DFT results

UPb3O6 in Pnma, orthorhombic by r2SCAN => low-frequency dielectric constant 32.5
NbVO5 in Pmn21 by r2SCAN+D4 => low-frequency dielectric constant 40.7
Ca2ScAsO6 in P21/c by r2SCAN => low-frequency dielectric constant 19.3
LuBF6 in Pbca, orthorhombic by r2SCAN => low-frequency dielectric constant 5.4